DFT results

Q: What does PBEsol give for Pb10Pd10CoZr10Li (C222, No. 21)?
A: The crystal density is 10.32 g/cm³, the energy above the lowest-energy combination of other phases is 54 meV/atom and the electronic DOS g(EF) is 0.27 per eV per atom.

Task: estimate the r2SCAN result for HfTi2O6 (Pbcn).
Answer: crystal density 6.52 g/cm³, energy above the lowest-energy combination of other phases 9 meV/atom and crystal binding energy relative to isolated atoms 7.12 eV/atom

Q: What does r²SCAN+rVV10 give for SnCu2O5 (C2/c, No. 15)?
A: The crystal density is 6.41 g/cm³, the energy above the lowest-energy combination of other phases is 136 meV/atom and the crystal binding energy relative to isolated atoms is 4.26 eV/atom.

Q: What does r²SCAN+rVV10 give for P2S7 (P-1, No. 2)?
A: The crystal density is 2.22 g/cm³, the energy above the lowest-energy combination of other phases is -11 meV/atom and the crystal binding energy relative to isolated atoms is 3.36 eV/atom.

Task: estimate the r2SCAN result for AgCo2Zr (P4/mmm, No. 123).
Answer: crystal density 9.14 g/cm³, energy above the lowest-energy combination of other phases 301 meV/atom, crystal binding energy relative to isolated atoms 4.39 eV/atom and electronic DOS g(EF) 0.35 per eV per atom

Task: estimate the r²SCAN+rVV10 result for TaAuO4 (C2/c, No. 15).
Answer: crystal density 9.50 g/cm³, energy above the lowest-energy combination of other phases 65 meV/atom and crystal binding energy relative to isolated atoms 5.76 eV/atom

Task: estimate the r²SCAN+rVV10 result for ZrScF7 (I4/mmm, No. 139).
Answer: crystal density 3.70 g/cm³ and crystal binding energy relative to isolated atoms 5.89 eV/atom

Task: estimate the r2SCAN result for Fe2SrS4 (I422, No. 97).
Answer: crystal density 3.39 g/cm³, energy above the lowest-energy combination of other phases -27 meV/atom and crystal binding energy relative to isolated atoms 4.40 eV/atom

Q: What does r²SCAN+rVV10 give for TaPbS2 (P6_3/mmc, No. 194)?
A: The crystal density is 8.69 g/cm³, the crystal binding energy relative to isolated atoms is 5.42 eV/atom and the electronic DOS g(EF) is 0.288 per eV per atom.

Task: estimate the r2SCAN result for TaRuK2O6 (Fm-3m, No. 225).
Answer: crystal density 6.21 g/cm³ and crystal binding energy relative to isolated atoms 5.46 eV/atom

Task: estimate the r2SCAN result for HfCoYN3 (C2/m, No. 12).
Answer: crystal density 8.09 g/cm³ and crystal binding energy relative to isolated atoms 6.13 eV/atom

Task: estimate the r2SCAN result for Ni6Y3N (P2_1/m, No. 11).
Answer: crystal density 7.20 g/cm³, energy above the lowest-energy combination of other phases 84 meV/atom, crystal binding energy relative to isolated atoms 5.09 eV/atom and electronic DOS g(EF) 0.64 per eV per atom

Task: estimate the r²SCAN+rVV10 result for Sn5Te4 (P-3m1, No. 164).
Answer: crystal density 6.29 g/cm³, energy above the lowest-energy combination of other phases 15 meV/atom, crystal binding energy relative to isolated atoms 3.28 eV/atom and electronic DOS g(EF) 0.03 per eV per atom

Task: estimate the r2SCAN result for TaNi2Si (P6_3/mmc, No. 194).
Answer: crystal density 10.67 g/cm³, energy above the lowest-energy combination of other phases 89 meV/atom, crystal binding energy relative to isolated atoms 6.02 eV/atom and electronic DOS g(EF) 0.67 per eV per atom

Task: estimate the r²SCAN+rVV10 result for Pt3P4 (Cc).
Answer: crystal density 10.74 g/cm³, energy above the lowest-energy combination of other phases 51 meV/atom, crystal binding energy relative to isolated atoms 5.31 eV/atom and electronic DOS g(EF) 0.10 per eV per atom

Task: estimate the r2SCAN result for Y2Ca2O5 (Pbam, No. 55).
Answer: crystal density 4.40 g/cm³, energy above the lowest-energy combination of other phases 55 meV/atom and crystal binding energy relative to isolated atoms 6.48 eV/atom